Calculated properties

At the r²SCAN level, the P–vacancy complex in wolfram (W) (space group Pm-3n, No. 223) (the lowest of the inequivalent W sites, vacancies in equilibrium, under 1 bar of P2, if no compound forms) (remark: not checked against measurements) shows a log₁₀ solubility of P (P/host atomic ratio) at 100 °C of -5.2, a log₁₀ solubility of P (P/host atomic ratio) at 400 °C of -4.6 and a log₁₀ solubility of P (P/host atomic ratio) at 800 °C of -4.2. At the ωB97M-V/SMD//B3LYP-D4 with no outer waters level, the aqueous conversion of [Fe(C5H8NO4)(OH)(H2O)3]⁺ (octahedral, sextet, ligand bound by 1 amine N and 1 carboxyl O, protonated at carboxyl O) to [Fe(C5H8NO4)(OH)(H2O)4]⁺ (octahedral, sextet, ligand bound by 1 carboxyl O, protonated at amine N) (balanced by liquid water; ligand, in any protonation state: L-glutamate) (remark: not checked against measurements) shows a ΔG° at 25 °C of 11.9 kJ mol⁻¹. According to rev-vdW-DF2//r²SCAN+rVV10, the etch step *GaBr2 + Br2(g) → *GaBr2-Br + Br (on 1 P), where Br is shared with Ga (Br2 splitting its Br-Br bond; once the site has reacted with 2 Br2) on bare GaP(110) (1.25 nm² cell) (remark: not checked against measurements) has an initial-state adsorption energy E_ad (negative for binding) of -0.92 eV and an energy of reaction (infinitely separated reactants to product) of -2.65 eV. According to r²SCAN, Ce_{Hf} in hafnium zirconate (HfZrO4) (space group Cmmm, No. 65) (remark: this charge state isn't settled) has a distance between Ce and its nearest neighbor O in the +1 charge state of 2.18 Å and a Ce off-site displacement, q = +1 of 0.10 Å.